DFT results

compound, symmetry, functional, result, experiment
Rb4OCl2, #139, DFT-HSE06, theoretical least direct gap 1.69 eV, -
BaGd2F8, #12, DFT-HSE06, theoretical least direct gap 9.38 eV, -
LiIO3, Pna21, DFT-r2SCAN, theoretical least direct gap 4.31 eV, -
B2Se2S, Cmcm, DFT-HSE06, theoretical least direct gap 1.24 eV, -
cesium platinide (Cs2Pt), #194, DFT-HSE06, theoretical least direct gap 2.60 eV, -
Cu2HgSnTe4, I-42m, DFT-HSE06, theoretical least direct gap 0.40 eV, -
KLiF2, #92, DFT-r2SCAN, theoretical least direct gap 7.27 eV, -
LiGaSiS4, #82, HSEsol, theoretical least direct gap 4.59 eV; density 2.67 g/cm³, LiGaSiS4 (monoclinic): density = 2.565 g/cm³ (from X-ray cell)
TlBeCl3, Pnma, DFT-HSE06, theoretical least direct gap 3.66 eV, -
tetraphosphorus pentasulfide (P4S5), #11, DFT-HSE06, theoretical least direct gap 3.20 eV, -
RbPdCrF6, Pmmm, r²SCAN+U, theoretical least direct gap 1.54 eV, -
Na2CdSiS4, #82, HSEsol, theoretical least direct gap 4.06 eV; density 2.76 g/cm³; energy above competing phases 18 meV/atom, -
GeSO4, #62, r²SCANh, theoretical least direct gap 6.07 eV; density 3.36 g/cm³; energy above competing phases 109 meV/atom, -
NaCuMnTe2, R3m, DFT-HSE06, theoretical least direct gap 1.63 eV, -
Ba8Bi4H2O, #139, DFT-HSE06, theoretical least direct gap 1.04 eV, -
BaAu2(CN)4, #139, DFT-r2SCAN, theoretical least direct gap 2.42 eV, -